DFT results

r2SCAN gives BiTbSrBaO6 (F-43m) a formation energy of -2.62 eV/atom.
r2SCAN predicts that GaRh4NiFe6 (P2/m) has a formation energy of -0.25 eV/atom.
r2SCAN+rVV10 gives RuSbTe4 (P2/m) (no spin) a formation energy of -0.19 eV/atom.
BEEF-vdW predicts that GaMn4V3 (Im-3m) has a formation energy of -0.23 eV/atom.
r2SCAN predicts that Sn3Mn2Si4 (I4/mmm) has a formation energy of -0.01 eV/atom.
r2SCAN predicts that RuAl5O9 (P321) has a formation energy of -2.88 eV/atom.
r2SCAN+rVV10 predicts that In3AuAgAsTe4 (C2) has a formation energy of -0.30 eV/atom.
r2SCAN+U gives In2TiF6 (C2/m) a formation energy of -2.86 eV/atom.